DFT results

The ligand transfer O* + CF4 → O-CF3* + F*, which hands F to a top Hf atom (originally bonded to 5 O) on pristine amorphous HfO2 surface (1.19 nm² surface cell) was studied in r2SCAN+rVV10 (remark: not checked against measurements; one patch of a glass that a learned potential made), where its adsorption energy of the reactant in the initial state, negative when bound equals -0.50 eV, its reaction energy relative to the separated reactants equals -2.18 eV and its reaction energy from the separated reactants to the product, at the best site found equals -2.98 eV.

Within HSE06-D3(BJ)//r2SCAN+rVV10 with a ωB97M-V cluster correction, the reaction N-H* + TiF4 → N-TiF3* + HF (first ligand exchange) on β-Si3N4(0001) with NH2 at 6.0 × 10¹⁴ cm⁻² and NH at 6.0 × 10¹⁴ cm⁻² (1.50 nm² supercell) (remark: not checked against measurements) is found to have a pre-reaction adsorption energy (negative = energetically favorable) of -1.25 eV, an energy of the separated products relative to the separated reactants of 0.29 eV, a reaction energy ΔEr before product desorption, referenced to the separated reactants of 0.19 eV and a ΔE for desorption of the volatile product of 0.10 eV.